First-principles data

We ran PBEsol on Co2NiRu(11-20) surface (P-6m2) (d_slab = 3.8 Å) and found that its surface energy is 2.95 J/m2. When Al2Ni2Ru3Ti3(010) surface (Amm2) (d_slab = 8.3 Å) is calculated with HSE06 (remark: doubtful: it includes the strain energy of another functional's geometry), the surface energy is 2.38 J/m2. When the (10-10) surface of Y4AuCu2Zn (R-3m) (5.7 Å film) is calculated with BLYP (remark: doubtful: it includes the strain energy of another functional's geometry), the surface energy is 1.02 J/m2. When AgAs2AuCa2(11-20) surface (P-6m2) (d_slab = 4.4 Å) is calculated with r2SCAN+SOC (remark: doubtful: it includes the strain energy of another functional's geometry), the surface energy is 0.87 J/m2.